First-principles data

Crystal	Space group	Case	Method	Remark	Result
am-InGaZnO$_{4}$	-	In atom (bonded to 5 O at 2.09 to 2.24 Å), defect-free, quenched sample 2	DFT-r2SCAN	such values missed their lab check, which had only other elements; a learned potential made the glass	C_Q(¹¹⁵In) -189 MHz; quadrupolar asymmetry 0.55
clean Cu$_{2}$O(111) surface	-	top Cu atom (originally bonded to 1 O) carrying 1 acac (the surface has 1 H on its O atoms), 1.24 nm² cell	r2SCAN+rVV10	-	Bader charge q of the copper atom 0.69 e; net Bader charge of all ligands -0.74 e; Cu atom outward displacement 0.57 Å; d$_{min}$(Cu–surface) 1.91 Å; number of bonds still linking the Cu atom to the surface 1
intermediate complex in the ligand exchange ScCl$_{3}$ + AlI$_{3}$ → ScCl$_{2}$I + AlClI$_{2}$ in the gas phase	-	singlet, with both the old and the new bonds	ωB97X-D3(BJ)	-	ΔS(298 K, 1 bar) relative to separated reactants -159.5 J/(mol K); Hirshfeld group charge Q of the atoms originating from the first reactant -0.05 e
borophosphosilicate glass with three B and two P to 14 Si (modelled as Si28B6P4O75)	-	reaction B-O + NH3 → B-NH2 + H-O of one molecule with one B-O bond, at one 1.37 Å bond picked as typical, with the attacked B bonded to 3 O, and the leaving O to 1 B and 1 Si at an angle of 138° to the bond	PBE0-D3(BJ) on r2SCAN+rVV10 geometries	the glass is a bond-switching model	calculated band gap at Γ of the host cell before the molecule is added 7.73 eV; calculated Γ-point electronic gap of the cell in the initial state (molecule in place, not yet reacted) 7.67 eV; calculated transition-state band gap at Γ 7.67 eV; calculated E$_{g}$ (supercell, Γ, product state) 7.15 eV
hydroxylated monoclinic HfO2(-111), with 2.3 terminal OH and 2.3 bridging OH per nm²	-	gain peak (mostly the C-H stretch of CH bonded to two C; the higher in wavenumber of 2 such) in the infrared difference spectrum (after less before, reacting groups only, field normal to the surface, 20 cm-1 line width) of the step OH* + aniline → NHPh* + H2O, 1.3 nm² cell	r2SCAN+rVV10	not checked against measurements; the product may have lower forms	IR band strength gained per cell, quoted for a single line with the same peak height 3.5 km/mol
A-type La$_{2}$O$_{3}$	-	migration of the $\mathrm{F_{O}}$–$\mathrm{Va_{O}}$ pair, path: the lowest for long-range travel within one plane, charge +3	DFT-r2SCAN	the pair may not be bound; a rival form or path lies close; not checked against measurements	lowest principal value of the migration dipole tensor, P$_{saddle}$ − ⟨P$_{ground}$⟩ with the ground state averaged over its orientations (positive when it dilates the lattice) 0.9 eV; intermediate principal component of the activation elastic dipole, saddle point minus orientation-averaged ground state (positive if it expands the crystal) 4.1 eV; max. principal value of the migration dipole tensor, transition state minus orientational average of the ground state (> 0 for expansion) 5.9 eV
the reaction Al(C2H5)* + H* → Al* + C2H6* on Al/Ir-terminated IrAl(110)	-	-	harmonic transition-state theory on optB88-vdW//rev-vdW-DF2	the same calculation in rev-vdW-DF2 missed its lab check on barriers	log10 of the site-normalized forward rate constant in s⁻¹ at unit coverages, 200 °C -7.7; log10 of the site-normalized forward rate constant in s⁻¹ at unit coverages, 300 °C -4.2; log10 of the site-normalized forward rate constant in s⁻¹ at unit coverages, 400 °C -1.7; log₁₀(k_−1/s⁻¹), reverse step, per site with θ = 1 for each reacting adsorbate, T = 300 °C 2.5
gaseous SnCl3(OSiMe3)	-	name: trichloro(trimethylsiloxo)tin	binary-encounter-Bethe (BEB) theory on Hartree-Fock orbitals with an ωB97M-V threshold	not checked against measurements	total electron-impact ionization cross section Q$_{ion}$(12 eV) 0.207 Å²; total electron-impact ionization cross section Q$_{ion}$(15 eV) 1.82 Å²; total electron-impact ionization cross section Q$_{ion}$(20 eV) 7.58 Å²; total electron-impact ionization cross section Q$_{ion}$(30 eV) 15.8 Å²; total electron-impact ionization cross section Q$_{ion}$(50 eV) 22.6 Å²; total electron-impact ionization cross section Q$_{ion}$(70 eV) 24.1 Å²
dissociative ionization of gaseous CN by electron impact to form N⁺ + C + 2 e⁻	-	parent molecule: cyano radical	CCSD(T)//ωB97X-D3(BJ)	not checked against measurements	thermodynamic energy threshold E$_{thr}$ at 0 K 22.05 eV
gas-phase dissociation EtNH2 → CH3CHNH2 + H	-	parent molecule: ethylamine	r2SCAN-D4//ωB97X-D3(BJ)	not checked against measurements	bond strength (BDE, 0 K) 3.63 eV
an isolated pair of neutral Se and Ba atoms	-	lowest electronic state found, relative to the separate atoms	scalar-relativistic r2SCAN	not checked against measurements	interaction energy at a separation of 2.2 Å -2.469 eV; interaction energy at a separation of 2.4 Å -4.051 eV
gaseous AsF2⁻	-	singlet, anion of: arsenic difluoride	ωB97M-V//ωB97X-D3(BJ)	-	E(triplet) − E(singlet) 0.39 eV
*SiHBr$_{3}$ → *SiHBr$_{2}$ + *Br on t-WSi$_{2}$(112) (tetragonal phase, Si-terminated)	-	-	RPBE//rev-vdW-DF2	the reactant is unbound in this method, so this means little	transition-state energy relative to the adsorbed reactant 0.52 eV
a-InGaZnO (In:Ga:Zn = 2:2:1)	-	O atom (of a hydroxyl; neighbours In at 2.09 Å (which has 5 O), In at 2.28 Å (6 O); H at 0.977 Å; 0.98 Å from the defect) at interstitial H (charge +1; as a hydroxyl; nearest metals In at 2.4 Å, In at 2.6 Å, Ga at 2.7 Å, In at 3.1 Å and In at 3.3 Å)	r2SCAN ΔSCF	a learned potential made the glass; includes a lasting rearrangement of the glass; without the cell's charged background, about 0.2 eV higher per unit of positive charge	O 1s core-level shift (CLS) from the mean O binding energy in the pristine film 0.99 eV
m-ZrO$_{2}$	-	$\mathrm{As_{O}}$, charge +1, on the O site with 3 Zr at 2.05 to 2.16 Å, atom: As with 2 O at 1.97 to 2.48 Å and 4 Zr at 2.54 to 2.79 Å, part of the defect	PBEsol ΔSCF on r2SCAN geometries	such values missed their lab check	As 3d core-level binding energy shift relative to substitutional As on the Zr site in charge state +1 -3.60 eV
α-quartz SiO2	P3221	As on Si's site next to B on Si's site, charge -1, spin 1/2, about C1 symmetry, nucleus: O with 1 B at 1.46 Å and 1 Si at 1.60 Å, 3.9 Å from the atom with the most spin	DD-PBE0 on HSE06 geometries	this charge is never the stable one	isotropic hyperfine parameter a for ¹⁷O -5.83 MHz; ¹⁷O anisotropic HFCC A$_{aniso}$ (A∥ = A$_{iso}$ + 2A_aniso) -4.30 MHz; ¹⁷O quadrupole coupling constant -5.86 MHz; local spin population from Voronoi analysis 0.022 electrons
loss of a C atom from CCC* to the Ru(10$\bar{1}$1) surface, leaving C2* + C*	-	-	harmonic transition-state theory on rev-vdW-DF2	this method missed its lab check on barriers	log10 of the forward rate coefficient in s⁻¹ at 200 °C 4.5; log10 of the forward rate coefficient in s⁻¹ at 300 °C 6.1; log10 of the forward rate coefficient in s⁻¹ at 400 °C 7.1; log₁₀(k_−1/s⁻¹), reverse step, per site with θ = 1 for each reacting adsorbate, T = 300 °C 0.0
cleavage of the GeCl$_{2}$(OAc)–Cl bond in gas-phase GeCl$_{3}$(OAc)	-	-	ωB97M-V//ωB97X-D3(BJ)	not checked against measurements	bond strength (BDE, 0 K) 3.76 eV
clean tungsten (110) surface	-	reaction HfCp2Cl2 → Hf(C5H5)2Cl* + Cl* (HfCp2Cl2 = dichlorobis(cyclopentadienyl)hafnium) at a full inhibitor layer of (dimethylamino)trimethylsilane (bound by SiMe3(NMe2) → SiC5H14N* + ½ H2; 2.0 per nm²), 1.48 nm² cell	r2SCAN+rVV10	not checked against measurements; a product has no bond to the surface, and might desorb; the inhibitors move aside, over an unknown barrier	reaction energy from the separated reactants to the adsorbed products -0.13 eV
amorphous In-Ga-Zn oxide (In:Ga:Zn = 2:1:1)	-	O atom (bonded to 3 In and 1 Zn at 2.10 to 2.27 Å), defect-free, quenched sample 2	LAK on r2SCAN geometries	such values missed their lab check; a learned potential made the glass	¹⁷O quadrupolar coupling constant C_Q -1.79 MHz
tetragonal GeO$_{2}$	-	$\mathrm{Ag_{Ge}}$, in its lowest form at each charge	DFT-r2SCAN	the supercell may bias an open shell's anisotropy; not checked against measurements	linear strain dependence of the formation energy under in-plane biaxial tension on (001), defect charge -1, Fermi level pinned at the valence band edge -155 meV/%; formation energy change per unit tensile strain under [100] uniaxial stress, q = -1, E$_{F}$ at the valence band maximum -41 meV/%
a-InGaZnO (In:Ga:Zn = 5:1:6)	-	O atom (neighbours Zn at 1.95 Å (which has 4 O), Zn at 1.95 Å (4 O), In at 2.12 Å (5 O), Zn at 2.14 Å (5 O)), defect-free, quenched sample 4, 1 eV broadening, energy scale calibrated to ZnO's measured peak	LAK with a full core hole on r2SCAN geometries	such values missed their lab check; a learned potential made the glass	X-ray absorption onset E$_{onset}$ at the O K edge (0.25 Mb criterion) 531.55 eV; O K-edge XAS centroid (528–548 eV) 538.79 eV; energy position of peak 1 of 3 in the O K-edge X-ray absorption near-edge structure 534.3 eV; position of the 2nd of 3 oxygen K-edge absorption peaks 538.6 eV; O K-edge absorption peak energy (3rd of 3 peaks) 543.5 eV
α-Al$_{2}$O$_{3}$	R$\bar{3}$c, rhombohedral	$\mathrm{F_{O}}$–$\mathrm{C_{Al}}$ center, charge +2, atom: C with 3 O at 1.30 to 1.31 Å, part of the defect	DFT-r2SCAN	-	ground-state partial charge on carbon from Bader analysis 2.31 e
the gas-phase dissociative ionization e⁻ + C6F14 → n-C3F7⁺ + n-C3F7 + 2 e⁻	-	parent molecule: perfluorohexane	PBE0-D3(BJ)//ωB97X-D3(BJ)	-	thermodynamic energy threshold E$_{thr}$ at 0 K 12.45 eV
zinc-blende BP	F-43m	Al on B's site, neutral, 1e20 defects/cm³	HSE06 (partly with r2SCAN force constants) + T-matrix and Boltzmann transport	the same calculation in r2SCAN missed its lab check	200 K lattice thermal conductivity 411 W/(m K); 400 K lattice thermal conductivity 178 W/(m K); 600 K lattice thermal conductivity 122 W/(m K)
perovskite-phase CaTiO$_{3}$ with 2 interstitial hydrogen and 1 calcium vacancy for every 8 formula units	-	lowest arrangement found, stress-free, space group P1, pseudocubic axes a ≤ b ≤ c	PBEsol on r2SCAN+rVV10 geometries	not checked against measurements	mean Z*$_{aa}$(O) -2.98 e; average Born dynamical charge of O along b -2.91 e; average Born effective charge of O along the c axis -2.79 e; mean Z*$_{aa}$(H) 0.40 e; average Born dynamical charge of H along b 0.50 e; average Born effective charge of H along the c axis 0.40 e
pair of neutral Cr and Br atoms in vacuum	-	lowest electronic state found	scalar-relativistic r2SCAN	-	ε$_{HOMO}$(R = 2 Å) -4.79 eV
indium gallium oxide (amorphous, 2 In per 1 Ga)	-	O atom (bonded to 2 In and 1 Ga at 1.93 to 2.13 Å), defect-free, quenched sample 1	HSE06 on r2SCAN geometries	such values missed their lab check; a learned potential made the glass	¹⁷O quadrupolar coupling constant C_Q 5.68 MHz
InAs (F-43m) at a substitutional Ge doping level of 6.6×10²⁰ cm⁻³ (In-site dopant fraction x = 3.7%)	-	periodic array of neutral dopants, at the undoped r2SCAN+rVV10 lattice, no spin-orbit coupling	LAK on r2SCAN geometries	not checked against measurements; its carriers are neither clearly free nor bound; the conduction band edge is ill-defined	E(lowest split CBM level, doped) − E$_{CBM}$(undoped) -0.284 eV; spectral weight (split conduction band edge, lowest level) 75 %; doping-induced shift of the second-lowest level of the split conduction band edge 0.508 eV; spectral weight carried by the second-lowest level arising from the conduction-band-edge splitting 23 %
sublimation In2(mmp)2(Me)4(s) → In2(mmp)2(Me)4(g)	-	molecular crystal, space group P21/c, 2 formula units per primitive cell	PBE0-D4//rev-vdW-DF2	the same calculation in rev-vdW-DF2 missed its lab check on differences between like compounds	vibrationless sublimation energy Δ$_{sub}$E at 0 K 106.1 kJ mol⁻¹; molar enthalpy of sublimation at T = 298 K, taken as the electronic sublimation energy minus 2RT 101.2 kJ mol⁻¹; change in D4 dispersion energy on sublimation (static, gas minus crystal) 118.5 kJ mol⁻¹
amorphous Ga2O3	-	Ga atom (neighbours O at 1.80, 1.83, 1.85 and 1.86 Å; nearest metal Ga at 2.99 Å; 3.25 Å from the defect) at an O vacancy (charge +1; the missing O was bonded to 3 Ga; nearest metals Ga at 1.9 Å, Ga at 2.2 Å, Ga at 2.3 Å, Ga at 3.3 Å and Ga at 3.4 Å)	LAK on r2SCAN geometries	a learned potential made the glass; this form is never the stable one in HSE06	integrated s spin density within the atom's PAW sphere -0.001 electrons; p-orbital spin population in the atom's PAW sphere -0.002 electrons; n$_{d}$↑ − n$_{d}$↓ in the atom's PAW sphere 0.000 electrons
gas-phase dissociative ionization e⁻ + BCl3(OMe2) → BCl3⁺ + Me2O + 2 e⁻	-	-	PBE0-D3(BJ)//ωB97X-D3(BJ)	not checked against measurements	thermodynamic energy threshold E$_{thr}$ at 0 K 11.71 eV